First-principles data

Compound	Symmetry	System	Functional	Remark	Density of states within about 0.4 eV of the Fermi level [states/eV per atom]
Zr5NbB4C	No. 12	-	r2SCAN+SOC	-	0.392
La2BiTe	No. 141	-	HISS	-	0.381
Ti3Pd3Ge2Si	No. 189	-	DFT-LDA	doubtful: the average over energy may be far from the value at the Fermi level itself, and can even change the other way	0.676
Zr3PdNiCuAl3	P-6	neutral Al vacancy, 27-atom cell	DFT (PBEsol)	-	0.714